Calculated properties

* hexagonal Fe<sub>6</sub>Ca<sub>2</sub>BaO<sub>12</sub> in P-6: r2SCAN maximum site-projected spin moment 4.060 Bohr magnetons